1. Au2GeBi2 in P-1, no. 2: SevenNet-l3i5 (machine-learned potential) (remark: without LO-TO splitting) highest optical phonon frequency at Γ 169 cm-1
2. BaMnRhP2 in I-4m2: r²SCAN (remark: without LO-TO splitting) highest optical phonon frequency at Γ 397 cm-1
3. Pt6Ni5Zn in Immm, no. 71: GGA-PBEsol (remark: without LO-TO splitting) highest optical phonon frequency at Γ 246 cm-1
4. HfMoAs in P-62m: PET-OMat-S (machine-learned potential) (remark: without LO-TO splitting) highest optical phonon frequency at Γ 291 cm-1
5. Zr6Ga2Al in P-62m, no. 189: GGA-PBEsol (remark: without LO-TO splitting) highest optical phonon frequency at Γ 364 cm-1
6. Hf6GaP2 in P-62m, no. 189: SevenNet-0 (machine-learned potential) (remark: without LO-TO splitting) highest optical phonon frequency at Γ 287 cm-1
7. TaRuRhGe in I-4m2, no. 119: PET-OMat-S (machine-learned potential) (remark: without LO-TO splitting) highest optical phonon frequency at Γ 216 cm-1
8. Sc4AgIn2Ga in R-3m, no. 166: PET-OMAD-S (machine-learned potential) (remark: without LO-TO splitting) highest optical phonon frequency at Γ 217 cm-1
9. KLiCrO4 in I-4: PET-MAD-S 1.6 (machine-learned potential) (remark: without LO-TO splitting) highest optical phonon frequency at Γ 917 cm-1
10. SrInBF6 in P1, no. 1: rVV10 (remark: without LO-TO splitting) highest optical phonon frequency at Γ 1061 cm-1
11. Hf2SnS5Se in Cm: rVV10 (remark: without LO-TO splitting) highest optical phonon frequency at Γ 313 cm-1
12. CdSnAsSb in Cc, no. 9: GGA-PBEsol (remark: without LO-TO splitting) highest optical phonon frequency at Γ 214 cm-1
13. RhSn4 in P4/nbm, no. 125: PET-OMat-S (machine-learned potential) (remark: without LO-TO splitting) highest optical phonon frequency at Γ 159 cm-1
14. CrNiN2 in I-42d: SevenNet-l3i5 (machine-learned potential) (remark: without LO-TO splitting) highest optical phonon frequency at Γ 525 cm-1
15. Ti2MoFe in P4/mmm, no. 123: EAM (force field) (remark: without LO-TO splitting) highest optical phonon frequency at Γ 256 cm-1
16. Co5Ga4Ge in P4/mmm: MACE-MPA-0 (machine-learned potential) (remark: without LO-TO splitting) highest optical phonon frequency at Γ 236 cm-1
17. WPt8 in I4/mmm, no. 139: GGA-PBEsol (remark: without LO-TO splitting) highest optical phonon frequency at Γ 185 cm-1
18. Ru4CuAl5 in P4/mmm, no. 123: PET-OMAD-S (machine-learned potential) (remark: without LO-TO splitting) highest optical phonon frequency at Γ 366 cm-1
19. Zr4SnC2Sb in P-6m2: GGA-PBEsol (remark: without LO-TO splitting) highest optical phonon frequency at Γ 562 cm-1
20. FeCo5Ni12 in Cmmm, no. 65: GGA-PBEsol (remark: without LO-TO splitting) highest optical phonon frequency at Γ 292 cm-1
21. HfFeGe in I4/mmm, no. 139: SevenNet-0 (machine-learned potential) (remark: without LO-TO splitting) highest optical phonon frequency at Γ 251 cm-1
22. Mn6FeCo5 in Immm, no. 71: GGA-PBEsol (remark: without LO-TO splitting) highest optical phonon frequency at Γ 312 cm-1
23. HgZn2Te3 in I-4m2, no. 119: PET-MAD-S 1.6 (machine-learned potential) (remark: without LO-TO splitting) highest optical phonon frequency at Γ 184 cm-1
24. ScNb2B6 in P6/mmm, no. 191: GGA-PBEsol (remark: without LO-TO splitting) highest optical phonon frequency at Γ 832 cm-1
25. BaMgAg in P4/nmm, no. 129: GGA-PBEsol (remark: without LO-TO splitting) highest optical phonon frequency at Γ 209 cm-1
26. La3Ir2PtSn3 in P-62m, no. 189: PET-OMAD-S (machine-learned potential) (remark: without LO-TO splitting) highest optical phonon frequency at Γ 169 cm-1
27. Pt4GaSn in P4/mmm, no. 123: MACE-MPA-0 (machine-learned potential) (remark: without LO-TO splitting) highest optical phonon frequency at Γ 219 cm-1
28. Ni5SnAs2 in Immm, no. 71: PET-OMat-S (machine-learned potential) (remark: without LO-TO splitting) highest optical phonon frequency at Γ 279 cm-1
29. V2Se3 in C2/m, no. 12: rVV10 (remark: without LO-TO splitting) highest optical phonon frequency at Γ 334 cm-1
30. Ti5C4O in Immm: MACE-MPA-0 (machine-learned potential) (remark: without LO-TO splitting) highest optical phonon frequency at Γ 662 cm-1
31. BaH2TeO2F4 in Pmn21: GGA-PBEsol (remark: without LO-TO splitting) highest optical phonon frequency at Γ 3269 cm-1
32. TiGa2F8 in C2/m, no. 12: GGA-PBEsol (remark: without LO-TO splitting) highest optical phonon frequency at Γ 600 cm-1